Computed values

[r2SCAN] cubic InZnNiTi (F-43m), neutral Ni monovacancy, 32-atom supercell: density of electronic states g(E) within roughly 0.4 eV on either side of the Fermi level = 0.516 states/eV per atom
[MEAM (force field)] tetragonal Pt3Ti(100) (I4/mmm), film thickness 7.8 Å: specific surface energy = 2.83 J m-2
[r2SCAN] RuRh3 (I4/mmm), neutral Rh-on-Ru antisite, 32-atom cell: density of electronic states g(E) within roughly 0.4 eV on either side of the Fermi level = 1.181 states/eV per atom
[LDA] rhombohedral CaGaBSnO6 (R3): formation energy = -2.33 eV atom⁻¹